First-principles data

Q: What does rev-vdW-DF2 give for GeBi2Sb2Te7 (P3m1) (+0.75% shear strain between [1-100] and [0001])?
A: The energy relative to the unstrained cell is 0.180 meV/atom and the shear stress is 0.240 GPa.

Task: estimate the MACE-MPA-0 (machine-learned potential) result for cubic lanthanum trihydride (+0.5% axial strain in the [110] direction).
Answer: energy relative to the unstrained cell 0.098 meV/atom and uniaxial stress, positive in tension 0.580 GPa

Q: What does SevenNet-l3i5 (machine-learned potential) give for Sn8AgAu (C222) ((001)-plane biaxial strain: -0.75%)?
A: The energy relative to the unstrained cell is 0.502 meV/atom and the mean in-plane stress, positive in tension is -0.413 GPa.

Q: What does GGA-PBEsol give for SiO2 (silica) (Ima2) ((100)-plane biaxial strain: +2.25%)?
A: The energy relative to the unstrained cell is 1.507 meV/atom and the mean in-plane stress, positive in tension is 0.604 GPa.